First-principles data

According to LDA, the (010) surface plane of ordered PbSe0.6Te0.4 (Immm) (film 12.5 angstroms in thickness) (remark: doubtful: it includes the strain energy of another functional's geometry) has a surface energy of 0.25 J/m2. At the HISS level, the (001) surface plane of Ni1 Si2 Zr1 (Cmcm) (film 5.7 angstroms in thickness) (remark: doubtful: it includes the strain energy of another functional's geometry) shows a surface energy of 1.83 J/m2. At the PET-OMAD-S (machine-learned potential) level, the (010) surface plane of Ba1 O6 V2 (C2/m) (film 3.7 angstroms in thickness) shows a surface energy of 0.28 J/m2. At the PBEsol level, the (101) surface plane of rutile SnO2 (film 8.0 angstroms in thickness) shows a surface energy of 1.59 J/m2. According to PET-MAD-S 1.6 (machine-learned potential), the (001) surface of Pd8GaGe2 (Immm) (11.6 Å film) has a surface energy of 1.35 J/m2. According to PET-OMat-S (machine-learned potential), the (311) surface plane of B6 Ba1 (Pm-3m) (film 5.1 angstroms in thickness) has a surface energy of 1.82 J/m2. According to PBEsol, the (100) surface plane of Ir1 Nb2 Si2 (P4/mbm) (film 6.1 angstroms in thickness) has a surface energy of 2.61 J/m2. At the EAM (force field) level, the (100) surface plane of Co2 Cu3 Pt2 (C2/m) (film 10.2 angstroms in thickness) shows a surface energy of 2.99 J/m2. According to PBEsol, the (100) surface plane of Ag1 Cd1 Cs1 Te2 (I-4m2) (film 9.1 angstroms in thickness) has a surface energy of 0.29 J/m2. At the SevenNet-0 (machine-learned potential) level, the (11-20) surface plane of Hf1 N3 Nb1 Ti1 (P3m1) (film 9.3 angstroms in thickness) shows a surface energy of 2.04 J/m2. According to PBEsol, the (100) surface plane of Pb3 S1 Se2 (P21/m) (film 14.8 angstroms in thickness) has a surface energy of 0.46 J/m2. At the r²SCAN level, the (110) surface of Na5Cl4Br (C2/m) (11.4 Å film) shows a surface energy of 0.44 J/m2.